Computed values

a rutile cell of 8 TiO₂ formula units with 2 Ti replaced with Y and 1 O atom removed (pseudomorphic (110) film on RuO₂, lowest-energy arrangement identified, monoclinic Cm) was studied in DFT (LDA) (remark: not checked against measurements; the rutile cell may be better seen as another phase, as it has trigonal-prismatic sites; the rutile cell is partly reconstructed; for one orientation of the dopants), where its energy of the strained cell relative to the stress-free cell equals 54.6 meV per formula unit and its average in-plane stress σ_avg (> 0 for tension) equals -3.1 GPa.